chalcopyrite magnesium silicon phosphide, point defect Re(Si), 1 of 8 replaced / PBEsol+SOC (remark: doubtful: the moment doesn't fit the electron count, so bands are partly filled on this k-mesh) / net spin magnetisation per cell: 0.874 μ_B / largest atomic spin magnetic moment: 0.436 μ_B / largest single-atom μ_orb (magnitude): 0.006 μ_B
Hg7STe6 (I-4m2), neutral Hg vacancy (site 1 of 4), 28-atom cell / r2SCAN (remark: doubtful: the moment doesn't fit the electron count, so bands are partly filled on this k-mesh) / net spin magnetisation per cell: 0.500 μ_B / largest atomic spin magnetic moment: 0.069 μ_B
Ti3CrN4 (Pmmm), neutral N vacancy (site 3 of 3), 32-atom cell / HSE06 (remark: doubtful) / net spin magnetisation per cell: 8.642 μ_B
alpha-quartz germanium dioxide (#152), point defect Cd(Ge), dopant: Cd, 11.1% / MS2 / net spin magnetisation per cell: 2 μ_B / largest atomic spin magnetic moment: 0.651 μ_B
monoclinic CsRbAg2ZrTe4 (#3), point defect Bi(Te) (site 1 of 2), 1 of 16 replaced / AM05 / net spin magnetisation per cell: 0.996 μ_B / largest atomic spin magnetic moment: 0.269 μ_B
rock-salt CdS (Fm-3m), Sb substituting for Cd, 25% Sb / LDA (remark: doubtful) / net spin magnetisation per cell: 0.102 μ_B / largest atomic spin magnetic moment: 0.059 μ_B
monoclinic Zn2GeSiN4 (#6), point defect N(Zn) (q = 0) (4-fold site), 32 atoms/cell / LDA / net spin magnetisation per cell: 1 μ_B / largest atomic spin magnetic moment: 0.558 μ_B
monoclinic In5Ga2P3Sb4 (#8), point defect In(i) (q = 0), 42 atoms/cell / LDA (remark: doubtful) / net spin magnetisation per cell: 0.112 μ_B / largest atomic spin magnetic moment: 0.019 μ_B
orthorhombic KLaTi2O6 (#44), point defect Zr(La), 1 of 4 replaced / N12 (remark: doubtful) / net spin magnetisation per cell: 0.319 μ_B / largest atomic spin magnetic moment: 0.041 μ_B
hexagonal barium nickelate (BaNiO3) (#186), point defect Be(O), dopant: Be, 4.17% / EV93 (remark: doubtful: the moment doesn't fit the electron count, so bands are partly filled on this k-mesh) / net spin magnetisation per cell: 3.239 μ_B / largest atomic spin magnetic moment: 0.688 μ_B
epsilon-gallium selenide, point defect B(Se) (site 1 of 2), 1 of 16 replaced / rVV10 (remark: doubtful) / net spin magnetisation per cell: 0.997 μ_B
monoclinic LaCoN3 (#12), point defect Fe(Co), dopant: Fe, 12.5% / WC / net spin magnetisation per cell: 1 μ_B / largest atomic spin magnetic moment: 1.044 μ_B